DFT results

formula & system & functional & remark & result \\
\hline
amorphous In-Zn-O with In:Zn = 2:1 & In atom (neighbours O at 2.14, 2.18, 2.19, 2.20, 2.26 and 2.28 Å; nearest metal In at 2.95 Å), defect-free, quenched sample 6 & HSE06 ΔSCF on r2SCAN geometries & not checked against measurements; a learned potential made the glass & In 3d core-level binding energy shift relative to the In average in the defect-free film -0.17 eV \\
N2H4(ad) → NH2NH(ad) + H(ad) on EtCp/Ir(111) (EtCp precoverage 1.2 × 10¹⁴ cm⁻²) & 1.61 nm² cell & RPBE//rev-vdW-DF2 & any barrier to entering the layer is left out & TS energy vs. gas-phase reactant 0.31 eV \\
polar orthorhombic (Pca21) ZrO2 with Si on 3.12% of the cation sites and Ce on 3.12% of the cation sites & stress-free, one quasi-random Zr30SiCeO64 cell, single domain, axis 1 the long one and 3 along the polarization as counted from fluorite & r2SCAN+rVV10 & not checked against measurements & clamped-film piezoelectric coefficient d33,f along c -5.27 pm/V \\
an extra Sn atom in amorphous Ta2O5 & mean over cells' lowest sites & HSE06 on r2SCAN geometries & not checked against measurements; a learned potential made the glass & (+2/+4) charge transition level above the VBM 2.28 eV \\